rhombohedral KNa2PuI6 (R3) by r2SCAN+U → mean atomic volume 42.8 Å³/atom
monoclinic Cu2HgSiSe2S2 (C2) by DFT (r2SCAN) → n-type DOS effective mass 0.13 m_e, effective density of states at the conduction band edge at room temperature 1.1e+18 per cm³, CB1–CB2 separation 1.61 eV, hole effective mass m_h* 0.74 m_e, hole DOS mass m_dh 1.2 m_e, effective valence band density of states (300 K) 3.5e+19 per cm³
monoclinic Er2CoGe2 (C2/m) by DFT (r2SCAN) → average Bader volume per Er atom 16.3 Å^3, average Bader volume per Co atom 16.6 Å^3, average Bader volume per Ge atom 23.0 Å^3
BaLaCuTe3 (Cmcm) by r2SCAN+rVV10 → n-type DOS effective mass 0.62 m_e, effective density of states at the conduction band edge at room temperature 1.2e+19 per cm³, CB1–CB2 separation 0.34 eV, hole effective mass m_h* 0.77 m_e, hole DOS mass m_dh 0.86 m_e, effective valence band density of states (300 K) 2e+19 per cm³
rhombohedral sodium lanthanum sulfide (R-3m) by r2SCAN+rVV10 shifted to the HSE06 gap → refractive index n (λ → ∞) 2.22, optical permittivity ε_opt 4.94, refractive index at 589 nm 2.33, birefringence in the long-wavelength limit 0.118, birefringence (λ = 589 nm) 0.139, V-number 14
WNi4 (I4/m) by DFT (r2SCAN) → Drude plasma energy ħΩ_p 3.26 eV, Fermi velocity v_F (rms) 2.28 ×10⁵ m/s, ρ·λ 12.3 ×10⁻¹⁶ Ω m², minimum plasma energy ħω_p 2.86 eV, maximum plasma energy ħω_p 3.93 eV, ρλ product along the best axis 8.80 ×10⁻¹⁶ Ω m²
Sc3Ni2Al7 (R-3m) by DFT (r2SCAN) → real relative permittivity (n² − k²) at 633 nm 2.9, imaginary part of the relative permittivity at 633 nm 24
orthorhombic SrPdF4 (Fddd) by DFT (r2SCAN) → CBM effective mass 8.90 m_e